When MgO₆V₃ [P2₁] is calculated with r2SCAN+D3, the net moment is 0.50 μB/atom.
We ran r2SCAN on BaFeKO₂ [P4/nmm] (remark: the magnetic order is undecided) and found that its net moment is 0.60 μB/atom.
We ran r2SCAN+U on F₆RbV₂ [Imma] and found that its net moment is 0.56 μB/atom.
We ran r2SCAN+rVV10 on As₂Cl₉Cs₃ [P-3m1] and found that its net moment is 0.00 μB/atom.
We ran r2SCAN on As₃LiMgSr₃ [Pm] and found that its net moment is 0.00 μB/atom.
We ran r2SCAN on H₄MgTi [P4/mmm] and found that its net moment is 0.00 μB/atom.
We ran r2SCAN on LiMn2P2 [P-4m2] and found that its net moment is 0.00 μB/atom.
We ran r2SCAN+rVV10 on F₄Pb [I4₁/amd] and found that its net moment is 0.00 μB/atom.
We ran r2SCAN on KBO2 [I-42d] and found that its net moment is 0.00 μB/atom.
When Ba₂Cl₃Se [I4/mmm] is calculated with r2SCAN, the net moment is 0.00 μB/atom.
When ordered CeSb₀.₅As₀.₅ [R-3m] is calculated with r2SCAN+rVV10 (remark: the magnetic order is undecided), the net moment is 0.00 μB/atom.
When O₆Sb₂U [C2/m] is calculated with r2SCAN+rVV10, the net moment is 0.00 μB/atom.
When mixed-valence perovskite AuCl₃Cs is calculated with r2SCAN+rVV10, the net moment is 0.00 μB/atom.
When KLaS₄Si [P2₁] is calculated with r2SCAN+rVV10, the net moment is 0.00 μB/atom.
We ran PBE on La2Ni9B6 [R-3m] and found that its net moment is 0.00 μB/atom.
When PdPtS₂ [Pmmm] is calculated with r2SCAN+rVV10, the net moment is 0.00 μB/atom.